Computed values

GeSi₂ (Imma) was studied in DFT (r2SCAN) (remark: doubtful), where its electron band mass equals 0.33 m_e.
Cd₅S₃SeTe (Imm2) was studied in DFT (PBE), where its electron band mass equals 0.07 m_e.
Within LAK, ordered AlP₀.₂₅As₀.₇₅ (Cm) (in the Ga₄PAs₃ lattice) (remark: doubtful) is found to have an electron band mass of 0.37 m_e.
Within DFT (LDA), HfGe₂SiO₈ (Pmmm) is found to have an electron band mass of 0.34 m_e.
Lu₃GeN₃O₂ (Fmm2) was studied in DFT (r2SCAN) (remark: doubtful), where its electron band mass equals 0.65 m_e.
Within PW91, cubic PbCsBr₃ (Pm3̄m) (uniaxial [111] strain of -1.6%) (remark: doubtful: the result may have an error that comes from the set-up or the analysis) is found to have an electron band mass of 0.23 m_e.
Within DFT (r2SCAN), NbAu₃Se₄ (P4̄3m) is found to have an electron band mass of 0.22 m_e.
Zn₂Cd₂MgTe₅ (Imm2) ((001)-plane biaxial strain: -1%) was studied in DFT (PBEsol), where its electron band mass equals 0.09 m_e.
Within DFT (PBEsol), MnCuO₂ (P1̄) ((100)-plane biaxial strain: +2.4%) is found to have an electron band mass of 0.89 m_e.
A sheet of CdPbO2 (+2% biaxial strain in its plane) was studied in DFT (PBEsol), where its electron band mass equals 0.65 m_e.
Within PBE+D3(BJ), Sb2Se3 (Pnma) (+2.25% biaxial strain in the (100) plane) is found to have an electron band mass of 0.30 m_e. In the lab, unstrained Sb2Se3 (Pnma) shows an electron mass of 2.2 m_e.
Hf₂ScRbO₆ (Amm2) (pressure: 7.5 GPa) was studied in GLLB-SC, where its electron band mass equals 1.78 m_e.
Within DFT (PBEsol), thortveitite-type V₂Cd₂O₇ ((001)-plane biaxial strain: -1.2%) is found to have an electron band mass of 1.51 m_e.
ordered AlAs₀.₈₇₅Sb₀.₁₂₅ (Pm) (uniaxial [010] strain of +2.4%) was studied in DFT (r2SCAN), where its electron band mass equals 0.31 m_e.
Within GFN1-xTB (tight binding), ordered Ge₀.₅Si₂.₅N₄ (I4̄) ((100)-plane biaxial strain: +4.5%) is found to have an electron band mass of 0.77 m_e.
bronze-phase TiO₂ ((001)-plane biaxial strain: -3%) was studied in DFT (PBEsol), where its electron band mass equals 1.70 m_e. Experiment gives unstrained TiO2 (anatase, I41/amd) an electron mass of 1 m_e (single crystal).